First-principles data

formula  space group  theory  average electron effective mass [m_0]
ordered LuTlS0.5Se1.5  No. 156  PBEsol  0.33